Calculated properties

cesium hexafluoroarsenate (CsAsF$_6$) (space group R-3) by r²SCAN => mean atomic volume 17.0 Å³/atom
rock-salt strontium sulfide, at 6 GPa by r²SCAN => a 5.861 Å, density 3.949 g cm⁻³, mean NN distance 2.930 Å, shortest Sr–X distance (X in the first shell) 2.930 Å, maximum distance from Sr to its first-shell neighbors 2.930 Å, volume strain ε$_V$ -8.941 % [measured: SrS (cubic, Fm-3m) at ambient pressure: a = 6.02 Å, density 3.67 g/cm³ (theoretical density)]
CuInC2O6 (space group R-3) by SevenNet-l3i5 (machine-learned potential) => mean atomic volume 10.7 Å³/atom
Ta2CrN3 (space group Immm) by DFT-LDA => electronic density of states near the Fermi level (within about 0.2 eV) 0.634 states/eV per atom, spin polarisation near the Fermi level 33.67 %, highest spin magnetic moment among all atomic sites 2.178 Bohr magnetons